Simulation summary

Compound	Space group	Case	Theory	Remark	A_iso(¹⁷⁷Hf) [MHz]	¹⁷⁷Hf anisotropic hyperfine parameter b (A∥ = a + 2b) [MHz]
HfZrO4	Pc	Al on Hf's site next to C on O's site, polar orthorhombic phase, Hf and Zr in alternate (001) planes, charge 0, spin 1/2, on the O site with 2 Hf and 1 Zr at a mean 2.11 Å, about C1 symmetry, nucleus: Hf with 7 O at 2.09 to 2.28 Å, 3.11 Å from the atom with the most spin	r²SCAN on HSE06 geometries	the isotropic part lacks core polarization	23.6	1.03
polar orthorhombic hafnium oxide	Pca2_1, no. 29	nearest-neighbor Sr(Hf)–Ta(Hf) pair, charge -2, spin 1/2, about C1 symmetry, nucleus: Hf with 7 O at 1.95 to 2.28 Å, 3.96 Å from the atom with the most spin	r²SCAN on HSE06 geometries	hardly checked against measurements for such a metal; the electron may be partly the host's own; the isotropic part lacks core polarization	6.45	0.46